Computed values

crystal  symmetry  case  method  remark  result
BiHfZr  I4mm  neutral missing Bi atom, supercell of 27 atoms  HISS  -  density of states within about 0.4 eV of the Fermi energy 0.625 states/eV per atom
Sr3Cu2O7  I4/mmm  Ba substituting for Sr (9-fold site), 1 in 12  HSE  -  density of states within about 0.4 eV of the Fermi energy 0.147 states/eV per atom
LiSr3Ru2O9  P-3  neutral Ru vacancy, 45-atom cell  r²SCAN+SOC  -  density of states within about 0.4 eV of the Fermi energy 0.519 states/eV per atom
CoNi2RuSi8  Fmmm  -  r²SCAN+SOC  -  density of states within about 0.4 eV of the Fermi energy 0.272 states/eV per atom
AlGaMgPd5  Fmm2  -  SG4  -  density of states within about 0.4 eV of the Fermi energy 0.352 states/eV per atom; alloy formation enthalpy from the I4/mmm parent compounds MgPd5Al2 and MgPd5Ga2 -1.068 meV atom⁻¹
Se4Ti5  I4/m  substitutional La on the Ti site (7-fold site), dopant: La, 20%  GGA-PBEsol  -  density of states within about 0.4 eV of the Fermi energy 0.882 states/eV per atom
cubic perovskite BaMoO3  Pm-3m  substitutional Se on the Mo site, 1 out of 8  GGA-PBEsol  -  density of states within about 0.4 eV of the Fermi energy 0.349 states/eV per atom
Ca3Cu2O5  Immm  neutral missing Cu atom, supercell of 50 atoms  AM05  -  density of states within about 0.4 eV of the Fermi energy 0.179 states/eV per atom
CoV3  Pm-3n  substitutional Mn on the vanadium site, 1 out of 24  GGA-PBEsol  -  density of states within about 0.4 eV of the Fermi energy 1.099 states/eV per atom; spin polarization near EF 0.67 %; total spin moment ms of the cell 0.968 μB; highest spin moment of any atom 0.874 μB
Mg2La3Al7  R-3m  neutral Mg vacancy, 48-atom cell  r²SCAN  -  density of states within about 0.4 eV of the Fermi energy 0.399 states/eV per atom
AuHoNi4  F-43m  -  mTASK  doubtful: the run may have ended in a false, metastable or unconverged electronic or spin state  density of states within about 0.4 eV of the Fermi energy 1.442 states/eV per atom; spin polarization near EF -60.21 %; highest spin moment of any atom 3.768 μB
Au2Ag  Pnma  neutral Au-on-Ag antisite, 24-atom cell  HSE  -  density of states within about 0.4 eV of the Fermi energy 0.217 states/eV per atom
Nb2CoAl3  P63/mmc  -  GGA-PBEsol  -  density of states within about 0.4 eV of the Fermi energy 0.671 states/eV per atom; Voigt–Reuss–Hill shear modulus 111.3 GPa; modulus of elasticity (Hill average) 274.3 GPa; single-crystal elastic constant C11 313.3 GPa; single-crystal elastic constant C12 80.34 GPa; single-crystal elastic constant C13 110.6 GPa
La2NiRu3  R-3m  -  vdW-DF-C09  doubtful: the average over energy may be far from the value at the Fermi level itself, and can even change the other way  density of states within about 0.4 eV of the Fermi energy 0.968 states/eV per atom
alpha-OSn  -  substitutional Ge on the Sn site, 1 out of 16  HSE  -  density of states within about 0.4 eV of the Fermi energy 0.020 states/eV per atom
IrLaPSi  P4/nmm  neutral missing P atom, supercell of 32 atoms  GGA-PBEsol  -  density of states within about 0.4 eV of the Fermi energy 0.374 states/eV per atom
Sc2CrPt9  P4/mmm  neutral Pt-on-Sc antisite, 24-atom cell  r²SCAN+rVV10  -  density of states within about 0.4 eV of the Fermi energy 0.893 states/eV per atom; spin polarization near EF 19.54 %; total spin moment ms of the cell 5.358 μB; highest spin moment of any atom 3.378 μB
MnTe4Ti  P-3m1  -  rVV10  -  density of states within about 0.4 eV of the Fermi energy 0.659 states/eV per atom; spin polarization near EF -10.56 %; highest spin moment of any atom 2.997 μB
MoS4Sn3Te4  Cm  -  HSE  -  density of states within about 0.4 eV of the Fermi energy 0.399 states/eV per atom
Al3Cu2Y  P6/mmm  -  r²SCAN  -  density of states within about 0.4 eV of the Fermi energy 0.256 states/eV per atom
Ge2PdPtSi2V6  Pm  -  r²SCAN  -  density of states within about 0.4 eV of the Fermi energy 0.684 states/eV per atom; alloy formation enthalpy from the Pm parent compounds PtPdV6Si4 and PtPdV6Ge4 -0.777 meV atom⁻¹
S2SeY3  P-3m1  substitutional Sc on the Y site (next to 6 S), 1 out of 12  r²SCAN  -  density of states within about 0.4 eV of the Fermi energy 0.477 states/eV per atom
Ni2Si3  P6_3/mmc  neutral missing Si atom (6-fold site), supercell of 40 atoms  r²SCAN  -  density of states within about 0.4 eV of the Fermi energy 0.324 states/eV per atom
Cu4Ga3La2Sn  C222  substitutional Si on the Ga site (5-fold site), 1 out of 9  HSE  -  density of states within about 0.4 eV of the Fermi energy 0.405 states/eV per atom
C8Nb2Si3W3  P3m1  -  HSE  -  density of states within about 0.4 eV of the Fermi energy 0.317 states/eV per atom
BLaMn2Si2  P4/mmm  neutral Si-on-Mn antisite, supercell of 24 atoms  r²SCAN  -  density of states within about 0.4 eV of the Fermi energy 0.430 states/eV per atom; spin polarization near EF -9.59 %; total spin moment ms of the cell 15.81 μB; highest spin moment of any atom 2.489 μB
Co2CrZn2  I4/mmm  neutral missing Cr atom, supercell of 25 atoms  GGA-PBEsol  -  density of states within about 0.4 eV of the Fermi energy 0.848 states/eV per atom
Ba3Nb2O9Sc  P-3m1  -  HSEsol  -  density of states within about 0.4 eV of the Fermi energy 0.188 states/eV per atom
AlMoTaTi  P4mm  substitutional Nb on the Ta site, 1 out of 8  r²SCAN+SOC  -  density of states within about 0.4 eV of the Fermi energy 0.525 states/eV per atom
Ag2Si2Y  I4/mmm  substitutional Sr on the Y site, 1 out of 5  LDA  -  density of states within about 0.4 eV of the Fermi energy 0.249 states/eV per atom
Al4NbRuTi2  Pmmm  substitutional Ta on the Nb site, 1 out of 4  HSE  -  density of states within about 0.4 eV of the Fermi energy 0.489 states/eV per atom
ordered ScSe0.8S0.2  I4/m  neutral S-on-Se antisite, supercell of 30 atoms  LDA  doubtful: the average over energy may be far from the value at the Fermi level itself, and can even change the other way  density of states within about 0.4 eV of the Fermi energy 0.539 states/eV per atom